Al-site Hf neighboring O-site N in α-Al2O3 (R-3c) (most favourable atomic arrangement for each defect charge) was studied in hybrid DFT (HSE06) (remark: not checked against measurements), where its relaxation volume (charge 0) equals 12.3 Å³, its slope of the formation energy with tensile biaxial strain in the (001) plane (charge 0) equals -343 meV/%, its slope of the formation energy with tensile strain under uniaxial stress along [100] (charge 0, minimum over orientations) equals -125 meV/% and its slope of the formation energy with tensile strain under uniaxial stress along [100] (charge 0, maximum over orientations) equals -111 meV/%.